First-principles data

LaTiAu2Ga (I-4m2) by PET-MAD-S 1.6 (machine-learned potential) → enthalpy of formation -0.63 eV atom⁻¹
Zn2CdTeO6 (R3) by HSE (remark: doubtful: it includes the strain energy of another functional's geometry) → enthalpy of formation -1.25 eV atom⁻¹
InGa3P3Bi (R3m) by r2SCAN+SOC → enthalpy of formation -0.26 eV atom⁻¹
Cr3Ir (Pm-3n) by GGA-PBEsol → enthalpy of formation -0.07 eV atom⁻¹
Ba2CdWO6 (I4/m) by LDA → enthalpy of formation -2.77 eV atom⁻¹
Cu2TlAlSe2S2 (P1) by rev-vdW-DF2 (remark: doubtful: it includes the strain energy of another functional's geometry) → enthalpy of formation -0.50 eV atom⁻¹
Pt5AlSi (P4/mmm) by HSE → enthalpy of formation -0.87 eV atom⁻¹
SrPb3S4 (R-3m) by SevenNet-0 (machine-learned potential) → enthalpy of formation -0.94 eV atom⁻¹
CsNdO2 (R-3m) by SevenNet-l3i5 (machine-learned potential) → enthalpy of formation -2.52 eV atom⁻¹
SrLaAg2Pb2 (P-3m1) by r2SCAN+SOC → enthalpy of formation -0.56 eV atom⁻¹
Na4Mg2Zn2SbAs3 (Fmm2) by PET-OMAD-S (machine-learned potential) → enthalpy of formation -0.34 eV atom⁻¹
Ga4TeSeS2 (R3m) by HSE06+D3(BJ) → enthalpy of formation -0.64 eV atom⁻¹